## aqueous cleavage of the Ga-O bond of Ga(OH)2(H2O)-OGa(OH)2(H2O) (a cluster model of Ga2O3) by oxalic acid, with 3 extra explicit water molecules and 1 M etchant, route where the new group first attaches to the metal
r2SCAN-D4/SMD//B3LYP-D4 results
remark: this method missed its lab check; the metal has fewer neighbors than in many solids, so may react far more easily than its film; the metal may hold too few waters; ωB97M-V's barriers on metals are below measured ones; forms with a further bridge, which can be much lower, were left out
Gibbs energy barrier at 25 °C (largest rise from the reactants or any minimum reached first): 54.5 kJ/mol
log10 of the Eyring rate per bond in s⁻¹ (25 °C, 1 mol/L of etchant): 3.2

## aqueous oxidation of the Si-Si bond of SiH2(OH)-SiH2CH3 (a cluster model of carbon-doped silicon) by H2O2, extra explicit H2O: 3, etchant: 1 mol/L, reaction type: multistep oxidation
LC-ωPBE-D3(BJ)/SMD//B3LYP-D4 results
remark: this method missed its lab check
Gibbs energy barrier at 25 °C (largest rise from the reactants or any minimum reached first): 133.1 kJ/mol
log10 of the Eyring rate per bond in s⁻¹ (25 °C, 1 mol/L of etchant): -10.5

## the aqueous cleavage of the Si-Si bond of SiH-Si under the dimer of a nine-atom cage cut from Si(100) and capped with H (a cluster model of silicon) by water, 3 further explicit waters, in pure water, direct path with no adduct
r2SCAN-D4/SMD//B3LYP-D4 results
remark: this method missed its lab check
Gibbs energy barrier at 25 °C (largest rise from the reactants or any minimum reached first): 124.1 kJ/mol
log10 of the Eyring rate per bond in s⁻¹ (25 °C, in pure water): -8.9

## the aqueous cleavage of the Si-O bond of Si(OSi(OH)3)2F-OSi(OH)3 (a cluster model of SiO2) by acid hydrolysis with H3O⁺, 3 further explicit waters, etchant at 1 mol/L, an alternative to the lowest path found, associative path
r2SCAN-D4/SMD//B3LYP-D4 results
remark: this method missed its lab check; probably too high, as the hydronium must stay beside the bond
Gibbs energy barrier at 25 °C (largest rise from the reactants or any minimum reached first): 85.6 kJ/mol

## the aqueous oxidation of the Ge-Si bond of Ge(SiH3)3-SiH3 (a cluster model of SiGe) by HO2⁻, 3 further explicit waters, etchant at 1 mol/L, multistep oxidation
LC-ωPBE-D3(BJ)/SMD//B3LYP-D4 results
remark: this method missed its lab check; the vibrations don't confirm a saddle; a lower path may exist; ωB97M-V's barriers for Ge and SiGe are far above those from measured etch rates
Gibbs energy barrier at 25 °C (largest rise from the reactants or any minimum reached first): 69.1 kJ/mol
log10 of the Eyring rate per bond in s⁻¹ (25 °C, 1 mol/L of etchant): 0.7

## aqueous acid attack by H$_3$O⁺ on cluster-modeled GeTe (GeH$_2$(OH)-TeGeH$_3$) with hydrolytic Ge-Te bond rupture, 3 further explicit waters, etchant at 1 mol/L, a second alternative to the lowest path found, direct path with no adduct
ωB97M-V/SMD//B3LYP-D4 results
remark: this method missed its lab check; the vibrations don't confirm a saddle; probably too high, as the hydronium must stay beside the bond
Gibbs energy barrier at 25 °C (largest rise from the reactants or any minimum reached first): 107.9 kJ/mol

## the aqueous cleavage of the Ti-O bond of Ti(OH)3-OTi(OH)3 (a cluster model of TiO2) by HO2⁻ (keeping its O-O bond), 3 further explicit waters, etchant at 1 mol/L, an alternative to the lowest path found, a path on which the metal first binds the new group
ωB97M-V/C-PCM//B3LYP-D4 results
remark: this method missed its lab check; the metal has fewer neighbors than in many solids, so may react far more easily than its film; the metal may hold too few waters; ωB97M-V's barriers on metals are below measured ones; forms with a further bridge, which can be much lower, were left out
Gibbs energy barrier at 25 °C (largest rise from the reactants or any minimum reached first): 60.9 kJ/mol

## water attack facilitated by H$_3$PO$_4$(aq) on the SiN_x model cluster Si(NH$_2$)$_2$F-NHSiH$_3$ with rupture of the Si–N bond, associative pathway, 3 additional explicit waters, etchant concentration 1 mol/L
LC-ωPBE-D3(BJ)/SMD//B3LYP-D4 results
remark: this method missed its lab check; probably overstates the barrier, as another protonated group would leave first; ωB97M-V's Si-N barriers are far below those from measured etch rates
Gibbs energy barrier at 25 °C (largest rise from the reactants or any minimum reached first, even off the path): 99.9 kJ/mol
log10 of the Eyring rate per bond in s⁻¹ (25 °C, 1 mol/L of etchant): -4.7

## Si–O bond-breaking reaction of the OH⁻ anion with the aluminum silicate cluster Si(OH)$_3$-OAl(OH)$_2$(H$_2$O) in water, 3 added explicit waters, c(etchant) = 1 mol/L, associative path instead of the lowest path located
ωB97M-V/SMD//B3LYP-D4 results
remark: this method missed its lab check; the metal has fewer neighbors than in many solids, so may react far more easily than its film; the metal may hold too few waters; forms with a further bridge, which can be much lower, were left out
Gibbs energy barrier at 25 °C (largest rise from the reactants or any minimum reached first): 114.9 kJ/mol

## the aqueous cleavage of the Al-O bond of [Al(H2O)5-OH2]³⁺ by water, 3 further explicit waters, in pure water, water exchange
PBE0-D3(BJ)/SMD//B3LYP-D4 results
remark: this method missed its lab check; continuum solvation is poor at so high a charge; ωB97M-V's barriers on metals are below measured ones
Gibbs energy barrier at 25 °C (largest rise from the reactants or any minimum reached first): 53.8 kJ/mol
log10 of the Eyring rate per bond in s⁻¹ (25 °C, in pure water): 3.4

## Ge–Te oxidation by H$_2$O$_2$(aq) in GeTe modeled as the GeH$_2$(OH)-TeGeH$_3$ cluster, extra explicit H2O: 3, etchant: 1 mol/L, reaction type: multistep oxidation
ωB97M-V/C-PCM//B3LYP-D4 results
remark: this method missed its lab check; B3LYP-D4 and ωB97M-V disagree, so the saddle may be misplaced; probably too high, as this functional overestimates saddles with a long O-O bond
Gibbs energy barrier at 25 °C (largest rise from the reactants or any minimum reached first): 125.3 kJ/mol
log10 of the Eyring rate per bond in s⁻¹ (25 °C, 1 mol/L of etchant): -9.2

## H$_2$O$_2$-induced Ta–N bond breaking without O–O dissociation at an oxidized tantalum nitride surface in water (cluster model: TaO(OH)$_2$-NHTaO(OH)$_2$), with 3 extra explicit water molecules and 1 M etchant, route where the new group first attaches to the metal
LC-ωPBE-D3(BJ)/SMD//B3LYP-D4 results
remark: this method missed its lab check; rough, as its top isn't a saddle; the metal has fewer neighbors than in many solids, so may react far more easily than its film; the metal may hold too few waters; ωB97M-V's barriers on metals are below measured ones; forms with a further bridge, which can be much lower, were left out
Gibbs energy barrier at 25 °C (largest rise from the reactants or any minimum reached first): 33.0 kJ/mol
log10 of the Eyring rate per bond in s⁻¹ (25 °C, 1 mol/L of etchant): 7.0

## aqueous oxidation of the Si-H bond of SiH-H on an edge of a ten-atom cage cut from silicon and capped with H, as on a (100) face (a cluster model of silicon) by H2O2, 3 additional explicit water molecules, 1 M etchant, single-step oxidation, alternative to the lowest pathway found
ωB97M-V/SMD//B3LYP-D4 results
remark: this method missed its lab check; probably too high, as this functional overestimates saddles with a long O-O bond
Gibbs energy barrier at 25 °C (largest rise from the reactants or any minimum reached first): 177.5 kJ/mol

## aqueous cleavage of the Si-O bond of Si(CH2SiH3)(OH)2-OSiH3 (a cluster model of a low-k film or a silane's monolayer) by HF, associative pathway, 3 additional explicit waters, etchant concentration 1 mol/L
ωB97M-V/SMD//B3LYP-D4 results
remark: this method missed its lab check
Gibbs energy barrier at 25 °C (largest rise from the reactants or any minimum reached first): 61.4 kJ/mol
log10 of the Eyring rate per bond in s⁻¹ (25 °C, 1 mol/L of etchant): 2.0
log10 of the second-order Eyring rate constant per bond in L mol⁻¹ s⁻¹ (25 °C, dilute limit): 2.0

## aqueous cleavage of the Si-O bond of SiF2-O in the ring SiF2O(SiH2O)2 (a cluster model of strained SiO2) by HF with H3O⁺, microsolvated by 3 additional H2O, c(preassociated etchant) = 1 mol/L, associative path
r2SCAN-D4/SMD//B3LYP-D4 results
remark: this method missed its lab check
Gibbs energy barrier at 25 °C (largest rise from the reactants or any minimum reached first): 60.5 kJ/mol
log10 of the Eyring rate per bond in s⁻¹ (25 °C, 1 mol/L of preassociated etchant): 2.2

## H$_3$O⁺-mediated acid hydrolysis of SiH$_3$-Br at the silicon–bromine bond in aqueous media, associative pathway, 3 additional explicit waters, etchant concentration 1 mol/L
LC-ωPBE-D3(BJ)/SMD//B3LYP-D4 results
remark: this method missed its lab check; rough, as its top isn't a saddle; probably too high, as the hydronium must stay beside the bond
Gibbs energy barrier at 25 °C (largest rise from the reactants or any minimum reached first): 55.8 kJ/mol
log10 of the Eyring rate per bond in s⁻¹ (25 °C, 1 mol/L of etchant): 3.0

## attack by the O atom of aqueous NH$_2$OH on SiO$_2$ (modeled by the SiF$_3$-OSi(OH)$_3$ cluster) with rupture of the Si–O bond, associative pathway, 3 additional explicit waters, etchant concentration 1 mol/L
LC-ωPBE-D3(BJ)/SMD//B3LYP-D4 results
remark: this method missed its lab check; a lower path may exist
Gibbs energy barrier at 25 °C (largest rise from the reactants or any minimum reached first): 42.2 kJ/mol
log10 of the Eyring rate per bond in s⁻¹ (25 °C, 1 mol/L of etchant): 5.4

## the aqueous cleavage of the Ge-Si bond of GeH2(SiH3)-SiH3 (a cluster model of SiGe) by HO2⁻ (keeping its O-O bond), 3 further explicit waters, etchant at 1 mol/L, direct path with no adduct
ωB97M-V/SMD//B3LYP-D4 results
remark: this method missed its lab check; rough, as its top isn't a saddle; ωB97M-V's barriers for Ge and SiGe are far above those from measured etch rates
Gibbs energy barrier at 25 °C (largest rise from the reactants or any minimum reached first): 118.7 kJ/mol
log10 of the Eyring rate per bond in s⁻¹ (25 °C, 1 mol/L of etchant): -8.0
log10 of the second-order Eyring rate constant per bond in L mol⁻¹ s⁻¹ (25 °C, dilute limit): -8.0

## Si-Si oxidation in the Si(OH)$_3$-SiH$_3$ silicon cluster model by H$_2$O$_2$(aq), extra explicit H2O: 2, etchant: 1 mol/L, reaction type: multistep oxidation
ωB97M-V/SMD//B3LYP-D4 results
remark: this method missed its lab check
Gibbs energy barrier at 25 °C (largest rise from the reactants or any minimum reached first): 94.8 kJ/mol
log10 of the Eyring rate per bond in s⁻¹ (25 °C, 1 mol/L of etchant): -3.8
log10 of the second-order Eyring rate constant per bond in L mol⁻¹ s⁻¹ (25 °C, dilute limit): -3.8

## aqueous Si–N bond cleavage by HF$_2$⁻ at a SiH-NH corner site of the Si$_4$(NH)$_6$ cage model of silicon nitride (other corners H-terminated), 3 added explicit waters, c(etchant) = 1 mol/L, associative path instead of the lowest path located
ωB97M-V/SMD//B3LYP-D4 results
remark: this method missed its lab check; ωB97M-V's Si-N barriers are far below those from measured etch rates
Gibbs energy barrier at 25 °C (largest rise from the reactants or any minimum reached first): 46.1 kJ/mol

## Ge-Si bond breaking by HF(aq) in SiGe modeled as a Ge(GeH$_3$)$_2$(OH)-SiH$_3$ cluster, adduct-free direct pathway, 1 M etchant, 3 added explicit waters
ωB97M-V/SMD//B3LYP-D4 results
remark: this method missed its lab check; ωB97M-V's barriers for Ge and SiGe are far above those from measured etch rates
Gibbs energy barrier at 25 °C (largest rise from the reactants or any minimum reached first): 151.1 kJ/mol
log10 of the Eyring rate per bond in s⁻¹ (25 °C, 1 mol/L of etchant): -13.7
log10 of the second-order Eyring rate constant per bond in L mol⁻¹ s⁻¹ (25 °C, dilute limit): -13.7

## the aqueous oxidation of the Ga-P bond of GaCl2(H2O)-PH2 (a cluster model of GaP) by H2O2, 3 further explicit waters, etchant at 1 mol/L, an alternative to the lowest path found, multistep oxidation
LC-ωPBE-D3(BJ)/SMD//B3LYP-D4 results
remark: this method missed its lab check; the metal has fewer neighbors than in many solids, so may react far more easily than its film; the metal may hold too few waters; ωB97M-V's barriers on metals are below measured ones
Gibbs energy barrier at 25 °C (largest rise from the reactants or any minimum reached first): 128.0 kJ/mol

## the aqueous cleavage of the Ga-P bond of Ga(OH)2(H2O)-PH2 (a cluster model of GaP) by HF2⁻, 3 further explicit waters, etchant at 1 mol/L, a path on which the metal first binds the new group
r2SCAN-D4/SMD//B3LYP-D4 results
remark: this method missed its lab check; the metal has fewer neighbors than in many solids, so may react far more easily than its film; the metal may hold too few waters; ωB97M-V's barriers on metals are below measured ones
Gibbs energy barrier at 25 °C (largest rise from the reactants or any minimum reached first, even off the path): 64.7 kJ/mol
log10 of the Eyring rate per bond in s⁻¹ (25 °C, 1 mol/L of etchant): 1.5

## aqueous cleavage of the Si-O bond of Si(OH)2-O in the ring Si(OH)2O(Si(OH)2O) (a cluster model of strained SiO2) by OH⁻, 3 added explicit waters, c(etchant) = 1 mol/L, associative path instead of the lowest path located
LC-ωPBE-D3(BJ)/SMD//B3LYP-D4 results
remark: this method missed its lab check
Gibbs energy barrier at 25 °C (largest rise from the reactants or any minimum reached first): 40.3 kJ/mol